HSE06-D3(BJ)//r2SCAN+rVV10 predicts that the reaction O-Si(OEt)3* + H2O → O-Si(OH)(OEt)2* + EtOH (co-reactant's ligand exchange; following O-H* + Si(OEt)4 → O-Si(OEt)3* + EtOH; the grafted Si is bonded to one O of the surface) on (0001) surface of α-Al2O3, hydroxylated with 15.3 bridging OH per nm² (1.37 nm² cell) (remark: not checked against measurements) has an adsorption energy before reaction (negative if bound) of -0.59 eV, a reaction energy (from the separated reactants to the separated products) of 0.08 eV, a reaction energy (from the separated reactants to the adsorbed products, before desorption) of -0.47 eV and a desorption energy of the gaseous product of 0.55 eV.
r2SCAN + Kubo-Greenwood on PBEsol geometries gives amorphous W36Si24C40 (melt-quenched, atoms at rest) (remark: this method missed its lab check on glasses; glasses richer in Si come out far too low; some light atoms bonded to each other; a learned potential made the glass) a residual resistivity of 265 μΩ cm.
transition-state theory with Eckart tunneling on CCSD(T)//ωB97X-D3(BJ) predicts that the protolytic elimination of HI from Ti(OH)2I2 + H2O to form Ti(OH)3I in the gas phase (remark: the same calculation in ωB97M-V missed its lab check on rates; its basis overbinds saddles with such heavy atoms, so the barrier is probably too low) has a log10 of the rate constant in cm³ molecule⁻¹ s⁻¹ (100 °C, high-pressure limit) of -17.2, a log10 of the rate constant in cm³ molecule⁻¹ s⁻¹ (200 °C, high-pressure limit) of -16.5, a log10 of the rate constant in cm³ molecule⁻¹ s⁻¹ (300 °C, high-pressure limit) of -15.9 and a log10 of the rate constant in cm³ molecule⁻¹ s⁻¹ (400 °C, high-pressure limit) of -15.5.
LAK on r2SCAN geometries gives an H atom (of a hydroxyl; nearest O at 0.984 and 1.87 Å; its O has Ga at 1.92 Å (which has 3 O), Zn at 2.09 Å (4 O), Zn at 2.11 Å (4 O)) at an O vacancy holding two H (charge +2; as one H on metal and a hydroxyl; the missing O was bonded to 1 Ga and 3 Zn; nearest metals Ga at 1.6 Å, Zn at 2.1 Å, Zn at 2.1 Å, Zn at 2.6 Å and In at 3.4 Å) in non-crystalline In–Ga–Zn oxide with [In]:[Ga]:[Zn] = 1:3:6 (remark: such values missed their lab check, which had only other elements; a learned potential made the glass) a quadrupole coupling C_Q of ²H of 0.240 MHz and a field-gradient asymmetry η of 0.05.
harmonic transition-state theory on r2SCAN+rVV10//rev-vdW-DF2 predicts that the surface step Al(CH3)3Cl* + TiCl3* → Al(CH3)2Cl* + Ti(CH3)Cl3* on the aluminum-terminated (110) face of Al3Ti (remark: the same calculation in rev-vdW-DF2 missed its lab check on barriers; may include the slab's own magnetism; the path's real top is probably higher; only an estimate, as no saddle converged) has a log10 of the forward rate constant in s⁻¹ (200 °C, per site at unit coverages) of 11.2, a log10 of the forward rate constant in s⁻¹ (300 °C, per site at unit coverages) of 11.4 and a log10 of the forward rate constant in s⁻¹ (400 °C, per site at unit coverages) of 11.5.
transition-state theory with Eckart tunneling on ωB97M-V//ωB97X-D3(BJ) gives the gas-phase ligand exchange via proton transfer Sn(CH3)4 + CH3C(O)OH → Sn(CH3C(O)O)(CH3)3 + CH4 (remark: this method missed its lab check on rates) a log10 of the rate constant in cm³ molecule⁻¹ s⁻¹ (100 °C, high-pressure limit) of -28.7, a log10 of the rate constant in cm³ molecule⁻¹ s⁻¹ (200 °C, high-pressure limit) of -25.7, a log10 of the rate constant in cm³ molecule⁻¹ s⁻¹ (300 °C, high-pressure limit) of -23.8 and a log10 of the rate constant in cm³ molecule⁻¹ s⁻¹ (400 °C, high-pressure limit) of -22.3.
r2SCAN predicts that a Ga atom (bonded to 4 O; 3.91 Å from the defect) at interstitial H (charge -1; as H on metal; nearest metals Zn at 1.6 Å, Ga at 2.1 Å, Ga at 2.4 Å, Zn at 3.0 Å and Zn at 3.1 Å) in amorphous Ga-Zn mixed oxide with a molar Ga-to-Zn ratio of 1:1 (remark: such values missed their lab check; a learned potential made the glass; usually not the lowest form at this charge; the sign means little, as η is near 1) has a quadrupole coupling C_Q of ⁷¹Ga of 9.7 MHz and a field-gradient asymmetry η of 0.91.
LC-ωPBE-D3(BJ)/SMD//B3LYP-D4 gives the cleavage of the Si-H bond of SiH(CH3)2-H (a cluster model of hydrogen-rich SiC or SiCO) by OH⁻ in aqueous solution (3 further explicit waters, etchant at 1 mol/L, associative path) (remark: this method missed its lab check) a Gibbs energy of the reactant complex relative to the separated reactants (25 °C) of 28.9 kJ/mol, a Gibbs energy of the first transition state relative to the separated reactants (Si-O forms, 25 °C) of 79.2 kJ/mol, a Gibbs energy of the first intermediate relative to the separated reactants (adduct, 25 °C) of 74.8 kJ/mol, a Gibbs energy of the second transition state relative to the separated reactants (Si-H breaks, 25 °C) of 83.2 kJ/mol, a Gibbs energy of the second intermediate relative to the separated reactants (with the bond broken and a new group on the center, 25 °C) of 44.9 kJ/mol and a Gibbs energy of the product complex relative to the separated reactants (25 °C) of -62.2 kJ/mol.
BEEF-vdW on rev-vdW-DF2 geometries predicts that an ordered monolayer of the thiol C8H18S (R-SH → RS* + ½ H2, R = octyl) on bare Ni(111) surface (3.85 molecules per nm², 1 per cell) (remark: this kind of calculation missed its lab check; such changes were mostly too negative) has a change in work function on coating of -1.19 eV.
ωB97M-V//ωB97X-D3(BJ) gives the vapor-phase ligand metathesis of BBr(CH3)2 with Al(CH3)3 giving B(CH3)3 and Al(CH3)2Br (remark: not checked against measurements) an activation enthalpy at 298 K (from separated reactants, singlet path) of -23.9 kJ/mol.
HSE06 gives Li on Ga's site next to Mg on Ga's site in wurtzite GaN in P63mc (net spin 2 μB at charge -1 and 1 μB at charge -2) (remark: the pair isn't bound at some charges) a transition level above valence band (-1/-2) of 0.99 eV and a transition level below conduction band (-1/-2) of 2.22 eV.
HSE06 on r2SCAN geometries predicts that InGaZnO4 (R3m) with V on 11.1% of the Zn sites (1.4×10²¹ cm⁻³) (crystal with Ga and Zn in separate layers, periodic array of neutral dopants, at the undoped r2SCAN lattice, no spin-orbit coupling) (remark: this method missed its lab check) has a calculated change in the band gap on doping (between the host-like band edges) of 0.028 eV.
r2SCAN gives Cr on Hf's site in HfZrO4 in Pc (net spin 2 μB at charge 0 and 3 μB at charge -1) (remark: such values missed their lab check) a relaxation energy (charge 0, from the geometry of charge -1) of 1.00 eV, a Huang Rhys factor (charge 0, from the geometry of charge -1) of 22, an effective phonon energy (charge 0, along the 0/-1 configuration coordinate) of 38 meV, a relaxation energy (charge -1, from the geometry of charge 0) of 1.18 eV, a Huang Rhys factor (charge -1, from the geometry of charge 0) of 29 and an effective phonon energy (charge -1, along the 0/-1 configuration coordinate) of 36 meV.
r2SCAN+rVV10 predicts that monoclinic Hf0.25Zr0.75O2, space group P21/c, doped with magnesium (6.25% of cation sites) and containing 3.12% compensating oxygen vacancies (stress-free, one quasi-random Zr23Hf7Mg2O62 cell) has an effective coordination number of Mg of 5.7, a mean bond length of Mg of 2.110 Å, an effective coordination number of Zr of 6.5, a mean bond length of Zr of 2.134 Å, an effective coordination number of Hf of 6.6 and a mean bond length of Hf of 2.122 Å.
LAK on r2SCAN geometries predicts that a Zn atom (bonded to 4 O; 3.71 Å from the defect) at an O vacancy holding one H (charge +1; as H on metal; the missing O was bonded to 4 Zn; nearest metals Zn at 1.9 Å, Zn at 2.0 Å, Zn at 2.0 Å, Zn at 3.0 Å and Zn at 3.5 Å) in amorphous In-Zn mixed oxide with a molar In-to-Zn ratio of 1:3 (remark: such values missed their lab check; a learned potential made the glass) has a quadrupole coupling C_Q of ⁶⁷Zn of 22.6 MHz.
PBEsol on HSE06 geometries gives interstitial vanadium in zinc-blende SiGe (an ordered alloy, charge 0, spin 1/2, about C3v symmetry, nucleus: Si with 4 Ge at 2.40 Å, 8.21 Å from the atom with the most spin, mean of 6 alike) (remark: the ground state is unsure; the isotropic part lacks core polarization) an isotropic ²⁹Si hyperfine coupling a of 2.49 MHz and an axial ²⁹Si hyperfine coupling b (A∥ = a + 2b) of 0.08 MHz.